hydroxylated monoclinic HfO2(001), with 7.6 bridging OH per nm², O atom (bonded to H and O; accepting an H bond from O, donating an H bond to O) of intact adsorbed H2O2, coverage 0.95 per nm² / PBEsol ΔSCF on r2SCAN+rVV10 geometries (remark: its lab check passed, but had no case like this; less sure, as electrons probably drifted into a level that the hole pulls down) / O 1s BE (vs. E_vac of the adsorbate-free surface, one-point calibration to experiment): 538.41 eV / XPS chemical shift of O 1s from the substrate component: 3.01 eV
Al2O3(1-102) (α phase, hydroxylated, terminal OH: 4.1 nm⁻², bridging OH: 4.1 nm⁻²), surface O atom (bonded to 2 H and Al; accepting an H bond from O, donating an H bond to S; 0.1 Å above the adsorbate-free surface's top heavy atom) beside reacted EtSH (split into C2H5S (on Al) and H (on O)), surface concentration Γ = 0.82 nm⁻² / PBEsol ΔSCF on r2SCAN+rVV10 geometries (remark: its lab check passed, but had no case like this; other products may be lower) / O 1s BE (vs. E_vac of the adsorbate-free surface, one-point calibration to experiment): 538.58 eV / XPS chemical shift of O 1s from the substrate component: 2.71 eV
α-cristobalite SiO2(101) with 4.9 single silanols per nm², O atom (in C4H10AlO3; bonded to H and O; donating an H bond to O) of the adsorbed product of the step O-AlEt2* + O3 → O-AlEt(CH2CH2-OOOH)* (earlier: AlEt3 monomer binds at O-H and loses Et as C2H6), coverage 0.61 per nm² / r2SCAN ΔSCF on r2SCAN+rVV10 geometries (remark: its lab check passed, but had no case like this; the product may have lower forms; less sure, as electrons probably drifted into a level that the hole pulls down) / O 1s BE (vs. E_vac of the adsorbate-free surface, one-point calibration to experiment): 538.94 eV / XPS chemical shift of O 1s from the substrate component: 0.97 eV / core-hole screening contribution to the O 1s BE shift relative to the substrate signal: -0.28 eV
(0001)-oriented wurtzite-phase ZnO, surface-hydroxylated to 5.6 bridging OH groups/nm², surface O atom (bonded to 2 H and Zn; donating an H bond to I, donating an H bond to O; 0.6 Å above the adsorbate-free surface's top heavy atom) beside reacted SiH2I2 (split into SiH2 (on O) and 2 × I (on Zn)), surface concentration Γ = 0.92 nm⁻² / PBEsol ΔSCF on r2SCAN+rVV10 geometries (remark: its lab check passed, but had no case like this; the slab has an unscreened polarization field; the slab's own field lowers the top's lines by roughly 0.2 eV against the substrate's; other products may be lower) / O 1s BE (vs. E_vac of the adsorbate-free surface, one-point calibration to experiment): 536.33 eV / XPS chemical shift of O 1s from the substrate component: 2.81 eV